formula  case  theory  remark  migration energy of the Bi–vacancy pair on Cu sites along [-101] [eV]  migration energy of the Bi–vacancy pair on Cu sites along [1-21] [eV]
Bi diffusion along the coincidence interface of Cu(111) with bcc Ta(110)  near-coincidence match 14:10, rotated through 10.2°, Ta layer strained in plane by 3.1% and -2.7%  DFT-r2SCAN  this method missed its lab check; an idealized interface  1.49  1.49